Relaxed structures from a DFT study of randomly placed As atoms on Al sites in Al (Fm-3m); 12.0 per 100 lattice sites

They can include metastable forms, forms that only their symmetry keeps from distorting, and reference structures, such as a clean host or a free molecule. Many lattices were held, and may come from another functional. Learned potentials proposed many of the starting structures, and made any amorphous part.

A periodic cell (183 Al and 25 As atoms), relaxed in PBEsol with the lattice free:
208
Lattice="4.0271 -10.0485 9.9523 4.1266 -8.0476 -11.9932 14.529 6.1585 -0.0514" pbc="T T T"
As 8.395 -6.09 -10.241
Al 12.342 -5.926 -10.05
Al 14.664 -3.983 -10.051
Al 10.305 -3.961 -10.013
Al 18.71 -3.932 -9.95
Al 16.535 -1.905 -10.034
Al 6.15 -8.052 -9.941
As 6.519 -10.125 -8.155
Al 10.35 -9.98 -8.061
Al 12.409 -7.973 -8.077
Al 14.561 -6.037 -8.064
Al 18.54 -5.999 -8.063
As 12.777 -4.077 -8.067
Al 14.508 -1.933 -8.082
Al 4.006 -8.081 -8.023
Al 8.327 -7.97 -8.019
Al 10.392 -5.968 -8.047
Al 8.253 -4 -8.012
Al 16.597 -3.96 -8.03
Al 16.594 0.083 -8.047
Al 6.221 -6.137 -7.885
Al 10.285 -11.993 -6.067
Al 12.391 -9.999 -6.077
Al 10.353 -8.009 -6.056
Al 14.44 -8.01 -6.065
Al 8.386 -5.992 -6.079
Al 12.408 -5.987 -6.069
Al 12.438 -1.985 -6.095
Al 16.495 -1.928 -6.052
Al 14.541 0.075 -6.106
Al 8.28 -9.991 -6.024
As 5.649 -8.175 -5.969
Al 18.509 -8.001 -6.041
Al 4.044 -6.03 -5.966
Al 16.488 -6.003 -6.025
Al 6.079 -4.032 -5.996
Al 10.318 -3.994 -6.039
Al 14.545 -3.973 -6.004
Al 18.482 -3.995 -6.041
Al 8.188 -2.01 -5.956
As 5.907 -12.123 -5.867
Al 8.22 -11.997 -4.06
Al 12.305 -11.993 -4.076
Al 18.513 -9.987 -4.1
Al 12.408 -7.995 -4.052
As 6.707 -6.053 -4.073
Al 10.419 -6.002 -4.059
Al 14.442 -5.989 -4.081
Al 4.004 -4.004 -4.081
Al 12.428 -3.952 -4.086
Al 10.352 -2.009 -4.089
Al 14.473 -1.947 -4.067
Al 8.377 0.079 -4.079
Al 12.633 0.114 -4.128
Al 10.242 -13.99 -4.018
Al 16.388 -11.946 -3.969
Al 6.25 -10.021 -3.976
Al 10.387 -10.009 -4.048
Al 14.39 -9.981 -4.027
Al 8.356 -8.087 -4.03
Al 16.47 -8.019 -4.049
Al 20.646 -7.92 -4.049
Al 18.531 -5.946 -4
Al 8.175 -3.898 -4
Al 16.545 -3.948 -4.03
Al 6.107 -1.963 -4.009
Al 16.555 0.066 -4.03
Al 14.533 2.126 -4.031
Al 3.99 -8.068 -3.926
As 10.69 0.02 -2.433
As 10.002 -4.088 -2.192
Al 14.296 -12.014 -2.1
Al 18.573 -11.9 -2.087
Al 18.571 -7.968 -2.075
As 16.459 -6.06 -2.064
As 5.764 -3.954 -2.071
Al 14.42 -3.972 -2.063
Al 18.659 -3.912 -2.06
Al 12.457 -1.978 -2.053
Al 14.52 0.065 -2.055
Al 14.572 4.169 -2.057
Al 10.188 -16.009 -1.984
Al 8.186 -13.981 -2.046
Al 12.301 -13.977 -2.032
As 16.956 -14.039 -2.018
Al 6.094 -12.084 -2.034
Al 10.282 -12.026 -2.023
Al 12.331 -10 -2.024
Al 16.495 -9.963 -2.003
As 20.661 -9.871 -1.978
Al 6.086 -7.993 -2.025
Al 10.365 -7.953 -2.033
Al 14.376 -8.013 -2.015
Al 8.265 -6.083 -1.957
Al 4.076 -6.037 -2.035
Al 12.415 -5.974 -2.045
Al 2.017 -4.045 -2.024
Al 16.462 -1.984 -2.044
Al 3.975 -1.942 -2.02
Al 5.969 0.118 -1.995
Al 12.525 2.124 -2.033
As 8.415 -10.004 -1.939
As 7.924 -1.551 -1.949
Al 10.385 1.915 -0.233
Al 6.184 -10.038 -0.076
Al 18.554 -9.952 -0.067
Al 6.201 -5.936 -0.058
Al 18.586 -5.915 -0.094
Al 16.49 -3.968 -0.066
Al 8.25 -3.916 -0.127
Al 6.141 -1.978 -0.053
Al 12.516 0.086 -0.078
Al 16.54 0.1 -0.089
Al 6.252 2.136 -0.101
Al 14.57 2.082 -0.062
Al 8.153 -16.122 -0.008
Al 8.158 -12.044 -0.036
Al 12.258 -12.008 -0.019
As 15.976 -11.801 -0.017
Al 10.326 -10 0.03
Al 14.232 -9.909 -0.004
As 3.975 -8.022 0.034
Al 8.214 -8 -0.007
Al 16.455 -7.979 -0.04
Al 12.297 -7.949 0.01
Al 20.622 -7.916 -0.036
Al 10.364 -5.963 -0.014
Al 14.414 -5.979 -0.016
Al 3.994 -4.021 0.034
Al 12.436 -3.984 -0.049
Al 2.041 -2.016 0.016
Al 14.475 -1.938 -0.042
Al 0.072 0.012 0.009
Al 4.051 -0.016 -0.03
Al 8.26 0.177 -0.044
As 10.619 -1.943 0.145
As 12.702 4.079 0.113
As 10.078 -14.165 0.218
Al 6.119 -12.015 1.928
Al 8.217 -10.012 1.94
Al 16.552 -9.966 1.903
Al 6.152 -7.983 1.909
Al 18.524 -7.908 1.873
Al 8.247 -5.939 1.92
Al 16.493 -5.94 1.899
Al 6.161 -3.963 1.92
Al 10.28 -3.957 1.932
Al 18.629 -3.891 1.864
Al 4.18 -1.972 1.913
Al 8.233 -1.925 1.9
Al 6.215 0.043 1.933
Al 10.291 0.111 1.907
Al 14.459 0.088 1.927
Al 12.396 2.024 1.944
Al 8.084 -14.067 2.005
Al 10.229 -12.016 1.992
Al 14.249 -12.024 2.035
Al 12.331 -9.984 2.044
Al 10.261 -7.971 2
Al 14.412 -7.963 1.95
Al 4.079 -5.986 1.969
Al 12.367 -5.939 2.005
Al 1.982 -4.074 2.012
Al 14.433 -3.934 1.952
Al 12.441 -1.934 2.022
Al 16.484 -1.879 1.954
Al 16.611 -3.906 3.796
Al 8.169 -11.978 3.932
Al 6.137 -10.014 3.903
As 14.65 -9.925 3.862
Al 4.076 -7.983 3.9
Al 8.138 -7.975 3.899
Al 16.557 -7.891 3.904
As 20.502 -7.896 3.869
Al 6.195 -5.986 3.917
Al 14.453 -5.929 3.934
Al 18.548 -5.881 3.882
Al 4.186 -4.035 3.938
Al 8.217 -3.929 3.904
Al 10.296 -1.931 3.91
Al 14.46 -1.87 3.936
Al 12.386 0.041 3.941
Al 10.275 -10.004 3.969
Al 12.319 -7.902 4.015
Al 10.269 -5.947 3.966
Al 12.329 -3.949 3.967
Al 16.553 0.138 3.95
As 14.855 -3.786 5.745
As 4.174 -9.909 5.849
Al 6.087 -12.043 5.933
Al 8.066 -10.024 5.925
As 10 -8.099 5.946
Al 6.139 -7.927 5.936
Al 14.446 -7.891 5.899
Al 4.143 -5.974 5.937
Al 8.187 -5.929 5.941
Al 16.593 -5.931 5.932
Al 10.267 -3.955 5.924
Al 12.319 -1.976 5.958
Al 16.618 -1.793 5.96
As 12.514 -5.847 6.278
Al 12.204 -7.957 7.839
Al 10.207 -5.954 7.93
Al 14.607 -5.907 7.944
Al 6.071 -9.967 7.955
Al 4.073 -7.98 7.973
Al 8.04 -7.929 7.984
Al 16.543 -3.873 7.967

A periodic cell (183 Al and 25 As atoms), relaxed in PBEsol with the lattice free:
208
Lattice="3.9983 -8.0867 -12.086 -12.2158 4.019 -8.1189 8.1368 12.1554 -3.9975" pbc="T T T"
Al -4.158 1.993 -22.171
Al -2.122 4.036 -22.146
Al -0.085 6.045 -22.136
Al -6.25 -2.056 -20.218
Al -4.173 -0.078 -20.173
Al -2.184 1.987 -20.169
Al -4.135 4.022 -20.17
Al -0.087 4.04 -20.145
Al -2.096 6.038 -20.121
Al 1.958 6.051 -20.12
Al -0.089 8.119 -20.11
Al -8.215 -2.069 -18.211
Al -2.231 -0.119 -18.172
Al -6.184 -0.028 -18.196
As -0.327 1.736 -18.205
Al -4.161 1.989 -18.158
Al -2.146 4.014 -18.163
As 4.071 6.006 -18.222
Al -0.051 6.064 -18.151
Al -6.262 -4.075 -18.116
Al -4.21 -2.08 -18.143
Al 4.083 2.023 -18.107
Al 6.079 4.043 -18.104
Al -4.102 6.072 -18.148
Al -2.072 8.084 -18.147
Al 1.946 8.128 -18.134
Al -0.096 10.13 -18.124
Al 1.842 3.943 -18.023
Al -2.127 -6.056 -16.158
Al -0.113 -4.072 -16.171
Al -4.186 -4.045 -16.162
Al 1.955 -1.919 -16.226
Al -8.178 0.024 -16.2
Al -4.164 -0.021 -16.153
Al -0.054 -0.02 -16.184
Al -6.138 1.985 -16.169
Al 2.016 6.105 -16.172
Al -6.208 -2.014 -16.137
Al -2.159 -2.041 -16.134
Al 4.088 0.008 -16.129
Al -2.158 2.002 -16.139
Al 6.107 2.043 -16.101
Al -4.146 4.047 -16.146
Al 4.089 4.092 -16.123
Al 8.069 4.092 -16.08
As -0.366 4.185 -16.104
Al -6.099 6.098 -16.129
Al -2.16 6.14 -16.132
Al 6.082 6.134 -16.062
Al -4.112 8.134 -16.149
Al -0.079 8.082 -16.123
Al 3.99 8.137 -16.112
Al -2.065 10.098 -16.103
Al 1.94 10.153 -16.148
As 2.2 2.139 -15.99
Al -2.13 -0.006 -14.195
Al 2.02 -0.033 -14.172
Al -0.037 1.968 -14.205
Al 1.957 4.117 -14.221
Al 6.058 8.204 -14.155
Al -0.117 -6.018 -14.124
Al -2.166 -4.054 -14.108
Al 1.975 -4.058 -14.119
As -0.016 -2.231 -14.098
As 4.117 -2.187 -14.102
Al -4.146 -2.034 -14.136
Al -6.197 -0.013 -14.14
Al -8.179 2.011 -14.143
Al -4.172 2.009 -14.147
Al 4.154 1.994 -14.112
Al 8.052 1.975 -14.069
Al -6.129 4.049 -14.115
Al -2.165 4.049 -14.103
Al 6.079 4.061 -14.082
Al -4.119 6.076 -14.12
Al -0.047 6.091 -14.106
Al 4.047 6.068 -14.126
Al -6.099 8.101 -14.105
Al -2.065 8.084 -14.097
As 1.954 8.122 -14.094
Al -4.068 10.087 -14.083
Al -0.076 10.104 -14.087
Al -2.048 12.107 -14.086
Al 6.039 -0.01 -14.047
As 10.078 4.022 -14.027
Al 8.014 6.148 -13.984
Al -4.152 0.003 -12.155
Al -0.033 0.027 -12.219
Al -2.107 2.002 -12.239
As 2.295 2.22 -12.241
Al -0.005 3.996 -12.213
Al -2.1 6.045 -12.152
Al 4.109 8.182 -12.232
Al 1.914 -6.016 -12.056
Al 4.01 -4.077 -12.094
Al -0.034 -4.024 -12.06
Al -2.124 -1.952 -12.13
Al 2.034 -1.938 -12.077
Al -8.244 -0.008 -12.129
Al -6.188 2.005 -12.14
Al -10.2 2.052 -12.138
Al -8.179 4.035 -12.145
Al -4.15 4.028 -12.12
Al 8.134 4.05 -12.112
Al 4.14 4.151 -12.11
Al 2.003 6.01 -12.124
Al -6.141 6.06 -12.119
Al -4.087 8.071 -12.08
Al -2.062 10.07 -12.052
Al 1.977 10.177 -12.1
Al -0.062 12.116 -12.067
Al -2.069 14.041 -12.067
Al 6.077 -2.005 -12.034
Al 4.076 0.033 -12.048
Al 6.106 2.077 -12.04
Al 10.149 6.154 -12.041
Al -0.034 8.05 -12.042
Al -6.098 10.058 -12.03
Al -4.06 12.078 -12.02
As 5.977 6.261 -11.793
As 2.23 8.065 -10.374
Al -4.13 -1.97 -10.154
Al -0.039 -1.892 -10.177
As -0.27 1.995 -10.235
Al -10.2 4.035 -10.195
Al 8.123 5.988 -10.158
Al 2.036 -4.01 -10.116
Al 4.026 -2.003 -10.105
Al -6.196 -0.039 -10.134
Al -2.119 -0.025 -10.093
Al 6.098 0.044 -10.053
Al 1.98 0.101 -10.125
Al -8.17 1.967 -10.112
As -4.111 1.953 -10.083
Al 4.057 2.095 -10.088
Al -6.169 3.988 -10.103
Al -2.134 4.026 -10.15
Al 1.936 4.045 -10.093
Al -8.142 6.008 -10.106
Al -4.134 6.001 -10.105
Al -2.107 8.088 -10.058
Al 4.016 10.148 -10.063
Al 6.091 4.042 -10.012
As -0.292 6.015 -10.029
Al 3.999 5.992 -9.991
Al -6.11 8.044 -10.042
Al 6.03 8.246 -10.02
Al -4.114 10.072 -10.014
Al -0.074 10.111 -10.036
Al -2.046 12.106 -10.021
Al 1.961 12.105 -10.042
Al -0.013 14.1 -10.027
As 8.108 7.922 -8.415
Al 0.24 8.046 -8.252
As 0.14 -3.748 -8.229
Al -2.067 -1.954 -8.063
Al 2.08 -1.896 -8.085
Al -4.14 -0.047 -8.097
Al 0.02 0.046 -8.095
As 4.173 -0.009 -8.068
Al -6.196 1.98 -8.079
Al 2.104 1.991 -8.052
Al -2.001 2.1 -8.1
Al -4.132 3.997 -8.071
Al -6.166 6 -8.089
Al -2.144 5.964 -8.077
Al -4.102 7.964 -8.058
As -8.416 3.927 -8.036
Al 4.09 4.016 -8.027
Al 2.125 6.063 -8.016
Al 6.08 6.084 -8.013
Al 4.156 8.137 -8.03
Al -2.089 10.11 -8.016
Al 2.075 10.142 -8.021
As 6.094 10.498 -7.957
Al -0.043 12.068 -7.999
Al 3.998 12.211 -8.011
As 0.319 3.972 -7.766
As -1.62 8.007 -6.414
Al 8.088 9.85 -6.223
Al 2.052 -3.985 -6.084
Al 0.002 -1.944 -6.09
Al -2.063 0.046 -6.116
As -4.106 1.903 -6.093
Al -6.18 4.033 -6.075
Al 2.133 8.091 -6.06
Al 2.008 0.062 -6.024
Al -0.089 1.981 -6.037
Al 4.088 2.029 -6.022
Al -2.059 4.076 -6.039
Al -4.146 5.993 -6.032
Al 0.113 6.03 -6.002
Al 4.095 6.043 -6.014
Al 4.101 10.158 -5.98
Al 6.03 12.283 -5.976
Al 2.187 4.082 -5.942
As 6.069 8.049 -5.789
As 8.128 11.768 -4.388
As 1.913 2.229 -4.055
Al 0.005 0.053 -4.046
Al -2.063 2.079 -4.034
Al -0.087 4.098 -4.043
Al 4.15 4.069 -3.951
Al 2.086 6.075 -4.019
Al 4.043 8.052 -3.955
Al 6.068 10.11 -3.925
Al -0.04 2.017 -2.019
Al 2.108 4.033 -1.989

A periodic cell (183 Al and 25 As atoms), relaxed in PBEsol with the lattice free:
208
Lattice="-0.0031 8.073 12.098 0.0106 -12.1123 8.0675 16.2707 -0.0109 0.0044" pbc="T T T"
Al 4.11 -0.035 0.027
Al 4.103 -2.04 2.006
Al 16.243 -1.949 1.97
As 12.122 -1.794 2.004
Al 2.043 -0.01 2.012
Al 6.131 -0.04 2.012
Al 14.23 0.036 2.016
Al 10.158 0.066 2.007
As 8.057 -1.952 2.053
As 0.186 -3.832 3.797
Al 6.135 -6.024 4.038
Al 4.076 -4.063 4.028
Al 8.13 -4.041 4.032
Al 12.226 -4.018 3.956
Al 2.13 -2.015 3.981
Al 10.168 -2.027 4.023
Al 14.269 -2.04 4.029
Al 4.115 0.007 4.039
Al 8.157 0.041 4.039
Al 16.269 -0.008 4.042
Al 2.034 2.002 4.037
Al 10.173 2.031 4.047
Al 14.203 2.004 4.028
Al 10.17 -6.095 4.098
Al 6.049 -2.043 4.084
Al 12.195 0.056 4.069
Al 6.132 1.984 4.062
Al 10.241 -4.037 5.947
Al 2.105 -0.054 5.938
Al 2.039 -8.116 6.014
Al 8.13 -6.077 6.031
Al 6.059 -4.066 6.03
Al 2.015 -4.018 6.03
Al 14.213 -4.025 5.999
Al 8.12 -1.98 5.982
Al 12.221 -2.018 6.002
Al 10.15 -0.018 6.006
Al 14.243 -0.002 6.026
Al 4.123 2.008 6.031
Al 16.196 2.014 6.019
Al 12.196 2.058 6.049
Al 2.058 4.02 6.048
Al 6.146 -8.097 6.054
Al 10.175 -8.086 6.065
Al 14.277 -8.045 6.056
Al 12.21 -6.05 6.066
Al 3.999 -6.003 6.086
Al 4.07 -2.039 6.083
Al 6.114 -0.017 6.057
Al 8.163 2.009 6.057
As 16.144 -5.752 6.314
As 0.14 -1.813 6.377
As 8.235 -3.926 7.804
As 1.944 1.799 7.775
Al 4.12 -8.071 7.949
As 12.145 0.046 7.913
Al 6.107 -10.168 7.978
As 0.118 -8.401 8.039
Al 10.173 -6.041 8.029
Al 12.19 -4.039 8.024
Al 8.151 -0.013 8.045
Al 6.145 1.983 8.048
Al 16.22 -12.108 8.079
Al 2.107 -10.177 8.08
Al 10.167 -10.087 8.051
Al 14.209 -10.126 8.068
Al 12.213 -8.087 8.056
Al 8.159 -8.043 8.061
Al 1.966 -6.119 8.067
Al 6.088 -6.079 8.055
Al 14.193 -6.087 8.109
Al 4.071 -4.039 8.06
Al 14.186 -2.065 8.102
Al 6.113 -2.008 8.069
Al 10.19 -2.003 8.073
Al 4.117 -0.006 8.073
Al 10.137 2.045 8.07
Al 14.213 2.051 8.062
As 4.21 4.025 8.144
Al 8.131 4.039 8.081
Al 12.168 4.043 8.078
Al 16.264 4.023 8.073
Al 16.256 -3.963 8.216
Al 2.139 -2.033 8.174
Al 16.171 0.077 8.211
As 6.117 -8.333 9.946
Al 4.161 -10.213 10.11
Al 0.017 -10.113 10.113
Al 8.157 -10.126 10.077
Al 12.193 -10.083 10.074
As 2.509 -8.156 10.071
Al 10.152 -8.143 10.076
Al 14.242 -8.091 10.099
As 12.098 -6.171 10.122
Al 16.234 -6.123 10.093
Al 4.171 -6.008 10.097
Al 2.057 -4.135 10.066
Al 14.204 -4.107 10.089
Al 6.172 -4.033 10.058
Al 10.154 -4.028 10.095
Al 12.187 -2.082 10.092
Al 0.047 -1.953 10.133
Al 8.114 -2.021 10.087
Al 6.139 0.035 10.081
Al 10.167 -0.018 10.053
Al 14.148 -0.039 10.075
Al 2.043 0.051 10.069
Al 4.071 2.001 10.061
Al 8.139 2.017 10.066
Al 12.206 2.046 10.083
Al 6.143 4.026 10.076
Al 10.151 4.022 10.099
Al 2.056 4.057 10.062
Al 14.174 4.068 10.088
Al 8.129 6.05 10.1
Al 12.165 6.048 10.127
Al 16.225 6.025 10.088
Al 4.055 6.074 10.08
As 8.228 -6.019 10.224
As 16.22 2.199 10.249
As 4.11 -1.917 10.279
Al 10.159 1.949 12.037
Al 0.01 -8.107 12.1
Al 8.15 -8.073 12.109
Al 12.209 -8.086 12.125
Al 6.11 -6.056 12.125
Al 14.215 -6.056 12.136
Al 16.224 -4.06 12.117
Al 4.105 -4.038 12.137
Al 8.15 -4.011 12.144
Al 12.172 -4.037 12.139
Al 2.014 -2.151 12.075
As 14.31 -2.089 12.103
Al 8.088 0.04 12.09
Al 12.169 0.016 12.08
Al 0.04 0.054 12.095
Al 4.123 0.06 12.14
Al 2.074 2.028 12.092
Al 6.106 2.039 12.065
Al 14.202 1.999 12.106
Al 4.107 4.044 12.053
Al 8.115 4.031 12.087
Al 12.203 4.03 12.097
Al -0.001 4.112 12.132
Al 2.045 6.031 12.105
Al 6.093 6.025 12.058
Al 10.14 6.048 12.109
Al 14.22 6.057 12.087
Al 4.147 -8.07 12.18
As 1.813 -5.994 12.207
Al 10.181 -6.027 12.201
Al 6.149 -2.028 12.153
As 10.051 -1.872 12.225
As 2.063 -0.275 13.947
Al 14.248 -0.075 14.013
As 10.114 3.775 14.037
Al 2.105 4.01 14.019
Al 6.188 -8.08 14.104
Al 10.152 -8.083 14.116
Al 14.241 -8.086 14.115
Al 4.1 -6.063 14.134
Al 12.204 -6.085 14.144
Al 8.144 -6.047 14.138
Al 6.128 -4.07 14.122
Al 4.129 -2.065 14.137
Al 12.166 -2.016 14.15
Al 6.107 -0.004 14.12
Al 4.096 2.038 14.115
Al 8.092 1.985 14.124
Al 12.168 1.997 14.087
Al 16.263 2.058 14.116
Al 6.099 4.012 14.099
Al 14.198 4.036 14.062
Al 16.205 -6.097 14.168
Al 14.21 -4.074 14.15
Al 2.048 -4.047 14.151
Al 10.193 -4.044 14.172
Al 16.266 -2.077 14.166
Al 8.101 -2.018 14.171
Al 10.151 0.041 14.159
As 14.125 1.795 15.971
Al 2.046 -6.104 16.111
Al 6.14 -6.058 16.12
Al 10.146 -6.101 16.148
Al 16.234 -4.091 16.109
Al 4.099 -4.05 16.127
Al 14.217 -2.002 16.104
Al 0.019 0.042 16.123
Al 8.129 -0.003 16.138
Al 2.027 1.963 16.095
Al 14.232 -6.106 16.162
Al 8.158 -4.056 16.152
Al 2.052 -2.067 16.154
Al 6.139 -2.073 16.156
Al 10.124 -2.014 16.15
Al 12.147 -0.043 16.152
As 12.21 -4.019 16.28
As 4.208 0.085 16.257
Al 6.103 -4.08 18.127
Al 16.205 -2.034 18.059
As 1.888 -4.051 18.207
Al 10.146 -4.039 18.174
Al 14.256 -4.045 18.166
Al 4.071 -2.055 18.154
Al 8.14 -2.012 18.163
Al 12.224 -1.97 18.164
Al 8.15 -4.017 20.144
Al 12.201 -3.987 20.116
